Simulation summary

formula, symmetry, case, method, remark, result
NiVSbO6, Cc, -, RPBE, not the ground state; doubtful: it includes the strain energy of another functional's geometry, heat of formation -1.28 eV per atom
HfTi3O8, C2/m, +2.4% shear strain between [001] and [010], revPBE, -, computed lowest direct band-gap energy E_dir 2.006 eV
SrPbHfTiO6, Pmmm, -, GGA-PBEsol, -, electron effective mass 0.70 m_e
ordered SnSe0.2Te0.8, R-3m, "(0001) biaxial strain, ε = +0.5%", MACE-MPA-0 (machine-learned potential), -, E(ε) − E(0) 0.248 meV per atom; mean in-plane stress σ∥ (positive = tensile) 0.252 GPa